First-principles data

gaseous CoCp2 by ωB97X-D3(BJ) -> molecular dipole moment 0.00 D
CH2NH adsorbed on Ni/Si-terminated NiSi(111) by detailed balance with unit sticking on RPBE//rev-vdW-DF2 (remark: the same calculation in rev-vdW-DF2 missed its lab check on binding energies) -> log10 of the rate constant for desorption in s⁻¹ at 200 °C 1.0, log10 of the rate constant for desorption in s⁻¹ at 300 °C 4.0, log10 of the rate constant for desorption in s⁻¹ at 400 °C 6.0
H-capped Si(111) (every first-layer Si bearing a single H), ordered monolayer of the alkene C14H12 (Si-H* + R-CH=CH2 → Si-CH2CH2R*, R = biphenyl-4-yl), 3.91 molecules per square nanometre, with 2 in the computational cell by optB88-vdW on rev-vdW-DF2 geometries (remark: this kind of calculation missed its lab check; such changes were mostly too negative) -> work function shift ΔΦ on coating (vacuum-level step, excluding band bending) -0.46 eV
dissociative ionization of gas-phase WFCl2 by electron impact to give WFCl⁺ + Cl + 2e⁻ by B2GP-PLYP-D3(BJ)//ωB97X-D3(BJ) (remark: not checked against measurements) -> thermodynamic threshold energy at 0 K 12.48 eV